First-principles data

single indium adatom at the B-type step edge, with its triangular microfacet, on platinum (111) | r2SCAN+rVV10 (remark: this method missed its lab check on metal adatoms; the slab's magnetism may be an artefact) | ΔE_ads at the bottom of the step, from the free atom (negative for exothermic adsorption): -4.744 eV
amorphous In-Zn oxide (In:Zn = 1:3), O atom (bonded to 1 In and 3 Zn at 1.91 to 2.22 Å), defect-free, quenched sample 6 | DFT-r2SCAN (remark: such values missed their lab check; a learned potential made the glass) | ¹⁷O quadrupolar coupling constant C_Q: -2.59 MHz | electric field gradient asymmetry parameter: 0.73
hydroxylated α-Al2O3(0001), with 15.3 bridging OH per nm², C atom (in a molecule with no bond to the surface; bonded to 3 C) of intact adsorbed benzaldehyde, coverage 0.73 per nm² | HSE06 ΔSCF on r2SCAN+rVV10 geometries (remark: not checked against measurements; less sure, as electrons probably drifted into a level that the hole pulls down) | core-level C 1s binding-energy shift (relative to C bonded to 3 C in gaseous benzaldehyde): -1.01 eV
clean InP(110) surface after uptake of 12.2 Br atoms/nm², 1.47 nm² supercell | r2SCAN+rVV10 (remark: a rebuilt layer, which a real surface needn't reach; from a provisional projection) | mean Br-In ICOHP for added bromine bonded to 1 In: -5.36 eV | mean Br-In bond order (ICOBI) for added Br bonded to 1 In: 0.88
Ru(CH2CHCHCH2)(CO)3 adsorbed on CH2CHCHCH2-precovered Ru(0001) with 1.9 CH2CHCHCH2 per nm², supercell area of 1.59 nm² | rev-vdW-DF2 (remark: a ligand is bound by another atom than usual) | net Bader charge of the adsorbate: -1.38 e | ΔΦ (after minus before adsorption): 0.20 eV | highest harmonic vibrational frequency of the adsorbate: 3109 cm-1
hexagonal La2O3 (P-3m1), Sb on La's site, net spin 0 μB at charge +2 and 1 μB at charge +1, in a metastable form at charge +2 | HISS + one-dimensional multiphonon theory with HSE06 coupling (remark: one charge is never the lowest (negative U); the host also self-traps holes; depends on where the coupling is taken; such values missed their lab check badly, and real capture can be far faster) | direct multiphonon hole capture cross-section at 300 K, charge state +1: 2.1e-18 cm²
reaction SiO* → O* + Si* on Si-terminated tetragonal MoSi2(112) precovered with 14.5 O per nm², supercell area of 1.24 nm² | rev-vdW-DF2 (remark: not checked against measurements; the surface itself rearranges; the layer rearranges into a higher form than its reference, and a lower one may exist; the layer has a lower arrangement that the search missed; may include a further rebuilding of the surface) | ΔE_rxn (species adsorbed separately): 0.05 eV
added chlorine atom in amorphous Ti35Al15N50, averaged over cells, excluding ZPE | PBEsol on rescaled r2SCAN geometries (remark: not checked against measurements; the glass itself settled at a site, which makes this unsure; a cell of the glass isn't fully settled; a most stable site has a host atom moved to another place, and a lower one may have been missed; a site's energy may be too low, if the glass itself settled; a learned potential made the glass) | solution energy per atom at the most stable site relative to Cl2 gas: -1.97 eV
amorphous indium-zinc oxide (1:5 In:Zn), Zn atom (bonded to 4 O; to 5 O without the defect; 2.52 Å from the defect) at interstitial H (charge -1; as a hydroxyl; nearest metals Zn at 2.0 Å, Zn at 2.3 Å, Zn at 2.5 Å, Zn at 2.5 Å and Zn at 2.8 Å) | HSE06 on r2SCAN geometries (remark: such values missed their lab check; a learned potential made the glass; it may ionize in a larger cell; metals trap two of the electrons, and in HSE06 such forms are almost never as stable as charge +1) | zinc-67 quadrupolar coupling C_Q: 23.4 MHz
wurtzite cadmium selenide (P63mc, No. 186), gold interstitial, Δμi = 0 for all elements, relative to the elemental phases | DFT-HSE06 (remark: a lower state may be missing; not checked against measurements) | defect formation enthalpy with the Fermi energy at midgap: 1.01 eV | stable charge state q at midgap EF: 1 e | energy of formation for net charge +1 with the electron chemical potential at the VBM: 0.21 eV
CuAu-type In0.5Ga0.5As, zinc-on-gallium substitution paired with a sulfur-on-arsenic substitution, In and Ga in alternate (001) planes (the real alloy is mostly random), charge 0, Cs symmetry, atom: the defect's S, with 1 Ga, 1 Zn and 2 In as neighbours | DFT-r2SCAN | largest principal self-force constant with all other atoms frozen: 7.31 eV/Å² | middle eigenvalue of the on-site force-constant matrix with all other atoms held fixed: 6.49 eV/Å² | smallest eigenvalue of the on-site force-constant matrix with all other atoms held fixed: 4.69 eV/Å²
bare Ir(111), band of the antisymmetric deformation of CH3 bonded to Ir (2 modes per cell) at the reacting site before the step Me* → CH2* + H* (earlier: Me is adsorbed alone), 1.0 nm² cell | r2SCAN+rVV10 (remark: such values missed their lab check in r2SCAN+rVV10) | harmonic freq. (intensity-weighted avg.): 1421 cm-1 | harmonic frequency with H replaced by D: 1034 cm-1
a free-standing (10-10) film of 6 cation layers cut from wurtzite (P63mc) AlN, 3×2 cell, bare, doped with 1 Ga for Al per 92 Å² cell, dopants in the second cation layer | PBEsol on r2SCAN+rVV10 geometries (remark: the same calculation in r2SCAN+rVV10 missed its lab check) | segregation energy of Ga from the film's middle, negative if favorable: -0.027 eV per Ga
single Hf atom on suspended h-BN monolayer with a tetravacancy centred on one N whose 6 edge atoms are substituted by O | r2SCAN+rVV10 (remark: not checked against measurements; assumes that the spin changes freely) | trans-sheet penetration energy barrier measured from the as-landed position: 0.48 eV
gallium(III) phosphide (GaP), platinum-on-gallium substitution, Δμi = 0 for all elements, relative to the elemental phases | r2SCAN with HSE06 band edges (remark: not checked against measurements) | defect formation enthalpy with the Fermi energy at midgap: 1.55 eV | stable charge state q at midgap EF: -1 e
*Al(CH3)2Cl2 + *NiCl → *Al(CH3)Cl2 + *Ni(CH3)Cl on Al-terminated Ni2Al3(10-11) | RPBE//rev-vdW-DF2 (remark: this method puts whole depositions too far uphill) | ΔE_rxn (species adsorbed separately): -0.29 eV